Simulation summary

Task: estimate the hybrid DFT (HSE06) result for the (100) surface plane of Mg2YAu2 [I4/mmm] (4.0 Å slab).
Answer: work function φ 3.69 eV

Task: estimate the DFT (r2SCAN) result for YPt5Al2 [I4/mmm].
Answer: formation energy per atom -1.15 eV/atom

Task: estimate the hybrid DFT (HSE06) result for lead incorporated on the bismuth sublattice (PbBi) in Ni2In2Bi [P3m1] (on 1 of 6 sublattice sites).
Answer: density of electronic states g(E) within roughly 0.4 eV on either side of the Fermi level 0.360 states/eV per atom

Q: What does r2SCAN+SOC give for hafnium incorporated on the zirconium sublattice (HfZr) (next to 2 N and 2 O) in Zr8N3O2 [C2/m] (on 1 of 16 sublattice sites)?
A: The density of electronic states g(E) within roughly 0.4 eV on either side of the Fermi level is 0.474 states/eV per atom.

Q: What does MS1 give for the (100) surface of YRh2As2 [P4/nmm] (6.2 Å film)?
A: The work function φ is 4.14 eV.

Task: estimate the DFT (r2SCAN) result for Sc2RuAgC [P4/mmm].
Answer: density of electronic states g(E) within roughly 0.4 eV on either side of the Fermi level 0.502 states/eV per atom

Q: What does DFT (PBEsol) give for titanium incorporated on the zirconium sublattice (TiZr) in ZrInSb2 [Amm2] (on 1 of 6 sublattice sites)?
A: The energy of substitution is 0.96 eV.

Task: estimate the SOGGA result for a (100)-oriented film of In2Te (ca. 9 Å thick, outermost indium exchanged for thallium).
Answer: work function φ 3.54 eV